Computed values

formula; case; functional; transition level (+/−) above Ev [eV]; transition level (+/−) below Ec [eV]
hexagonal CdTe; fluorine-for-tellurium substitution; HSE06; 1.35; 0.26